First-principles data

Calculations on In5SnSb2AsTe (P1, No. 1) with BEEF-vdW (remark: doubtful: it includes the strain energy of another functional's geometry) yield an energy of mixing from In5SnSb3Te and In5SnAs3Te in the P1 structure of 2.374 meV/atom.